Task: estimate the HSE06 on r2SCAN geometries result for a Zn atom (bonded to 4 O; 3.74 Å from the defect) at an O vacancy (charge 0; the missing O was bonded to 3 In; nearest metals In at 1.6 Å, In at 1.9 Å, In at 2.1 Å, In at 3.6 Å and In at 3.6 Å) in amorphous In-Zn oxide (In:Zn = 5:1) (remark: such values missed their lab check; a learned potential made the glass).
Answer: nuclear quadrupole coupling constant C_Q of ⁶⁷Zn -26.3 MHz

Q: What does DFT-r2SCAN give for a Zn atom (bonded to 5 O; 3.47 Å from the defect) at interstitial H (charge -1; as a hydroxyl; nearest metals Zn at 2.5 Å, In at 2.6 Å, Zn at 2.9 Å, In at 2.9 Å and Zn at 3.4 Å) in amorphous 1:1:4 indium-gallium-zinc oxide (remark: such values missed their lab check; a learned potential made the glass; metals trap two of the electrons, and in HSE06 such forms are almost never as stable as charge +1; includes a lasting rearrangement of the glass)?
A: The nuclear quadrupole coupling constant C_Q of ⁶⁷Zn is -17.5 MHz and the electric-field-gradient (EFG) asymmetry η is 0.65.

Task: estimate the DFT-r2SCAN result for a Zn atom (bonded to 4 O; 3.29 Å from the defect) at interstitial H (charge -1; as a hydroxyl; nearest metals Zn at 2.5 Å, Zn at 2.6 Å, Zn at 2.7 Å, Zn at 2.8 Å and Zn at 2.9 Å) in amorphous oxide of Ga and Zn in the atomic ratio 1:5 (remark: such values missed their lab check; a learned potential made the glass; metals trap two of the electrons, and in HSE06 such forms are almost never as stable as charge +1; includes a lasting rearrangement of the glass).
Answer: nuclear quadrupole coupling constant C_Q of ⁶⁷Zn -15.5 MHz and electric-field-gradient (EFG) asymmetry η 0.46

Task: estimate the DFT-r2SCAN result for a Zn atom (bonded to 4 O; 3.62 Å from the defect) at an O vacancy (charge +2; the missing O was bonded to 4 Zn; nearest metals Zn at 1.7 Å, Zn at 2.4 Å, Zn at 2.7 Å, Zn at 2.9 Å and In at 3.1 Å) in amorphous oxide of In and Zn in the atomic ratio 1:5 (remark: such values missed their lab check; a learned potential made the glass; includes a lasting rearrangement of the glass).
Answer: nuclear quadrupole coupling constant C_Q of ⁶⁷Zn 22.7 MHz and electric-field-gradient (EFG) asymmetry η 0.45

Task: estimate the HSE06 on r2SCAN geometries result for a Zn atom (bonded to 4 O; 3.95 Å from the defect) at interstitial H (charge -1; as a hydroxyl; nearest metals In at 2.6 Å, In at 2.6 Å, Ga at 2.7 Å, Ga at 2.8 Å and Ga at 3.0 Å) in amorphous In-Ga-Zn oxide (In:Ga:Zn = 1:2:1) (remark: such values missed their lab check; a learned potential made the glass; metals trap two of the electrons, and in HSE06 such forms are almost never as stable as charge +1; includes a lasting rearrangement of the glass).
Answer: nuclear quadrupole coupling constant C_Q of ⁶⁷Zn 40.2 MHz

Task: estimate the LAK on r2SCAN geometries result for a Zn atom (with a share of the trapped electrons; neighbours O at 1.93 and 1.97 Å; nearest metal Zn at 2.47 Å; 1.83 Å from the defect) at an O vacancy (charge 0; the missing O was bonded to 5 Zn; nearest metals Zn at 1.7 Å, Zn at 1.8 Å, Zn at 2.0 Å, Zn at 2.1 Å and Zn at 2.5 Å) in amorphous oxide of In and Zn in the atomic ratio 1:2 (remark: such values missed their lab check; a learned potential made the glass; it may ionize in a larger cell).
Answer: nuclear quadrupole coupling constant C_Q of ⁶⁷Zn 42.3 MHz and electric-field-gradient (EFG) asymmetry η 0.53

Q: What does LAK on r2SCAN geometries give for a Zn atom (bonded to 5 O; 3.96 Å from the defect) at an O vacancy holding one H (charge -1; as H on metal; the missing O was bonded to 1 Ga and 3 Zn; nearest metals Zn at 1.7 Å, Ga at 1.7 Å, Zn at 1.8 Å, Zn at 2.1 Å and Zn at 3.7 Å) in amorphous oxide of Ga and Zn in the atomic ratio 1:1 (remark: such values missed their lab check; a learned potential made the glass; it may ionize in a larger cell; metals trap two of the electrons)?
A: The nuclear quadrupole coupling constant C_Q of ⁶⁷Zn is -22.2 MHz.

Q: What does r2SCAN with semicore states give for a Zn atom (bonded to 4 O at 1.87 to 2.09 Å) (the lower in coupling of 2 such) in amorphous oxide of Ga and Zn in the atomic ratio 1:2 (quenched sample no. 3, free of defects) (remark: such values missed their lab check; a learned potential made the glass; the sign means little, as η is near 1)?
A: The nuclear quadrupole coupling constant C_Q of ⁶⁷Zn is 21.5 MHz.